DFT results

crystal & symmetry & case & method & electron effective mass m* [m_0] \\
\hline
C20H14N4 & P-1 & under 3 GPa & r2SCAN+D3(BJ) & 1.63 \\